Computed values

monoclinic HfO$_{2}$(001) hydroxylated to 7.6 bridged OH groups/nm², surface O atom (bonded to O and 3 Hf; 3.4 Å below the adsorbate-free surface's top heavy atom) beside reacted F2 (split into 2 × F (on Hf)), areal coverage of 0.95 per square nanometer by r2SCAN ΔSCF on r2SCAN+rVV10 geometries (remark: its lab check passed, but had no case like this; other products may be lower) → initial-state contribution to the O 1s core-level shift relative to the substrate peak 2.51 eV
a-SiO$_{2}$ surface model carrying 1.4 free OH per square nanometre, one impact of a neutral 50 eV Ar atom, θ = 30°, impact parameters 1.65 Å to O at 0.6 Å below the top and 1.90 Å to Si at 1.2 Å below the top, T = 0 K, snapshot at maximum force on the projectile by PBEsol on r2SCAN geometries (remark: not checked against measurements; one trajectory, not a mean; a learned potential made the glass) → potential energy relative to the slab at rest and the projectile at infinity 21.58 eV